DFT results

| Crystal | Symmetry | System | Functional | Remark | ΔEf [eV atom⁻¹] |
|---|---|---|---|---|---|
| CdCuLuAs2 | P3m1 | - | GGA-PBEsol | - | -0.55 |
| NbW2MoSe8 | P3m1 | - | rVV10 | - | -0.57 |
| BeCu2PbTe4 | I-4 | - | r2SCAN meta-GGA | - | -0.21 |
| TaW3Si8 | Cmmm | - | GGA-PBEsol | - | -0.46 |
| CoSc2SiGe | C2/m | - | GGA-PBEsol | - | -0.91 |
| PtReS3Se | P3m1 | - | rVV10 | - | -0.27 |
| FePd9Zn2 | P4/mmm | - | PET-OMat-S (machine-learned potential) | - | -0.25 |
| HfLa2CaO6 | R-3 | - | r2SCAN meta-GGA | - | -3.73 |
| TiVCrN3 | P3m1 | - | SOGGA11 | not the ground state | -1.09 |
| Hf2OF5 | Immm | - | SCAN+rVV10 | doubtful: it includes the strain energy of another functional's geometry | -3.75 |
| B19 PtV | - | - | r2SCAN meta-GGA | - | -0.60 |
| SnPbO2 | Pmmn | - | rev-vdW-DF2 | - | -1.15 |
| ScPd3B | Pm-3m | - | HSE06 hybrid DFT | - | -0.69 |
| Sr2InBi5 | I4/mmm | started as I4/mmm | r2SCAN meta-GGA | - | -0.47 |
| V7Ge | I4/mmm | - | GGA-PBEsol | - | -0.14 |
| C9H7N3 | P-1 | - | rVV10 | - | 0.02 |
| MnFe2Si3 | Cmmm | - | PET-OMat-S (machine-learned potential) | - | -0.31 |
| PbNiNa2O4 | P2/m | - | r2SCAN meta-GGA | - | -1.39 |
| GaInNi2Fe4 | P-4m2 | - | r2SCAN meta-GGA | - | -0.06 |
| ZrGaAl2 | P4/mmm | - | GGA-PBEsol | - | -0.49 |
| Al4InN2As3 | I-4m2 | - | SCAN | doubtful: it includes the strain energy of another functional's geometry | -0.56 |
| CaIn2SrCl6 | R3 | - | AM05 | - | -1.87 |
| Pb2Ba | P-3m1 | - | r2SCAN+D3(BJ) | doubtful: it includes the strain energy of another functional's geometry | -0.66 |
| CuB2SiO6 | R-3 | - | GAM | - | -1.69 |
| In3MgIr | Pm-3m | - | GGA-PBEsol | - | 0.07 |
| Zn2HgCd2Te5 | I-4m2 | - | GGA-PBEsol | - | -0.33 |
| Sn2BaRb2Se4 | C2/m | - | r2SCAN meta-GGA | - | -1.22 |
| Ga2SeTe2 | R-3m | - | rVV10 | - | -0.20 |
| Ge2Te | Cmcm | - | r2SCAN+rVV10 | - | 0.00 |
| La3Y2GaO9 | P3m1 | - | HSE06 hybrid DFT | - | -3.17 |
| BiKCl6 | R-3m | - | HSE06 hybrid DFT | - | -0.89 |
| tetradymite (Bi2STe2) | R-3m | - | rev-vdW-DF2 | - | -0.33 |